Computed values

GaCuZr4 (space group P4/mcc) by r2SCAN => K_0 111 GPa